Calculated properties

r²SCAN gives an In atom (bonded to 5 O; 3.67 Å from the defect) at interstitial H (charge -1; as H on metal; nearest metals Zn at 1.7 Å, In at 1.8 Å, Zn at 2.9 Å, Ga at 3.2 Å and In at 3.4 Å) in amorphous InGaZnO4 (cooled at 270 K/ps) (remark: not checked against measurements; a learned potential made the glass; usually not the lowest form at this charge; includes a lasting rearrangement of the glass; without the cell's charged background, about 0.2 eV higher per unit of positive charge; with the core hole its sign may differ) an initial-state In 1s core-level binding energy shift relative to the In average in the defect-free film of -0.12 eV and a change in the atom's initial-state In 1s binding energy on introducing the defect of -0.31 eV.